Q: What does r²SCAN give for the Eu-Ni-In compound EuNiIn2 in Cmcm (remark: metallic, and in good metals electrons carry most of the heat)?
A: The Pugh's ratio B/G is 1.99, the longitudinal wave speed cL is 3.48 km s⁻¹, the transverse speed of sound is 1.91 km s⁻¹, the mean sound velocity vm is 2.13 km s⁻¹, the T_Debye is 226 K and the κ_min is 0.52 W m⁻¹ K⁻¹.

Q: What does HSE give for C12H10Li2N4O10 in P2_1/m?
A: The calculated bandgap is 3.93 eV.

Q: What does r²SCAN give for the Sc-Hf compound ScHf3 in Pmmn?
A: The average interband ε₂ between 800 and 2500 nm is 32.

Task: estimate the r2SCAN+rVV10 result for C12H16CoN2O8 in Imm2.
Answer: maximum integrated spin magnetization within an atomic sphere 2.62 μ_B

Q: What does r²SCAN give for HfNb2Mn in Immm?
A: The average interband ε₂ between 800 and 2500 nm is 43.

Task: estimate the r²SCAN result for K2Pt(CO3)2 in C2/m.
Answer: heat of formation -1.52 eV atom⁻¹

Task: estimate the r2SCAN+rVV10 result for the In-Ga-Bi compound In3Ga2Bi2 in C2/m.
Answer: energy width ΔE of the hyperbolic window 0.00 eV and average interband ε₂ between 800 and 2500 nm 65

Task: estimate the r2SCAN+rVV10 result for K3NaTl2Cl6 (potassium sodium thallium chloride) in C2/m.
Answer: hull distance 32 meV per atom, E_coh 3.25 eV atom⁻¹, volumetric mass density 3.56 g/cm3 and energy of formation including the spin-orbit interaction -1.846 eV atom⁻¹

Q: What does r2SCAN+U+rVV10 give for CsVSbI6 in P312?
A: The energy offset ΔE to the next same-spin valence band is 0.02 eV.

Task: estimate the r2SCAN with spin–orbit coupling result for C14H10N4O3 in P-1.
Answer: VB spin splitting 0.00 meV, spin-splitting parameter α of the valence band 0.00 eV Å, conduction band spin-splitting energy 0.00 meV and conduction-band spin-splitting coefficient α 0.00 eV Å

Q: What does r²SCAN give for the Sc-Co-Pt compound Sc4Co2Pt in R-3m?
A: The magnetic moment is 0.00 μ_B/atom.

Task: estimate the HSE result for MnTaNbO6 in P21212.
Answer: calculated lowest direct bandgap 3.71 eV and calculated band gap in the presence of spin-orbit coupling 3.65 eV

Task: estimate the r2SCAN shifted to the HSE06 gap result for LuTiO3Cl in C2/m.
Answer: E_onset (direct absorption, α = 1/μm) 4.87 eV, calculated absorption onset relative to the band gap 0.05 eV, E_onset (direct absorption, α = 10/μm) 5.33 eV, direct contribution to the absorption coefficient at 589 nm 0.00 per μm and theoretical maximum power conversion efficiency of a 0.5 μm thick solar cell from direct absorption 0.0 %

Q: What does r²SCAN give for NaInMo2O8 in P-1?
A: The Bader partial charge averaged over Na sites is 0.91 e, the Bader partial charge averaged over In sites is 2.10 e, the Bader partial charge averaged over Mo sites is 2.75 e and the Bader partial charge averaged over O sites is -1.06 e.

Task: estimate the r2SCAN+U result for RbCeIn2I6 (rubidium cerium indium iodide) in R3.
Answer: ab-plane hole mass 0.78 m_e and mh* (∥ c) 1.1 m_e

Task: estimate the r2SCAN shifted to the HSE06 gap result for Mg3IO6 in R-3.
Answer: ordinary index no at 589 nm (E ⊥ c) 2.03 and refractive index at 589 nm for light polarized along c 2.04